Simulation summary

According to TM, LuSeO3F (P21/m) has a computed band gap of 4.1 eV.
According to EAM (force field), the (100) surface of Zr6AuAg (I4/mmm) (4.5 Å film) has a surface energy of 1.4 J/m2.
At the DFT-HSE06 level, a (110) slab of ScTiO (P4/nmm) (film 6.6 angstroms in thickness) shows a density of states within about 0.2 eV of the Fermi level of 0.511 states/eV per atom.
According to DFT-PBEsol, TmBi2O4Cl (P4/mmm) has a density of states within about 0.4 eV of the Fermi level of 0.642 states/eV per atom, a spin polarisation near the Fermi level of -99.50 % and a largest spin moment on one atom of 1.822 μB.